DFT results

crystal	space group	method	result	experiment
RuCrO4	P21/c	r2SCAN+U	net spin moment 0.00 μB per atom	-
Rh9Co	C2/m	r2SCAN meta-GGA	net spin moment 0.00 μB per atom	-
FeTlO2	R-3c	r2SCAN meta-GGA	maximum local moment m_max 3.49 μB; net magnetization 0.00 T; lowest energy among non-FM spin configurations, referenced to FM -443 meV per magnetic atom	-
NiRa2PoO6	Fm-3m	r2SCAN+U	computed bandgap energy 0.06 eV	-
C2N4S2	P21/c	r2SCAN+D4	theoretical density 1.82 g/cm^3; formation energy with respect to competing phases 389 meV per atom	-
Na8Se3S	R-3m	r2SCAN meta-GGA	theoretical density 2.48 g/cm^3; formation energy with respect to competing phases 3 meV per atom; cohesive energy per atom 2.86 eV atom⁻¹	-
BiIBr3	F222	HSE06 hybrid DFT	computed minimum vertical gap between the valence and conduction bands 2.22 eV	-
H3AsO4	P21	r2SCAN meta-GGA	enthalpy of formation -1.08 eV atom⁻¹	H3AsO4 (phase not stated): formation enthalpy -906.3 kJ/mol (298 K)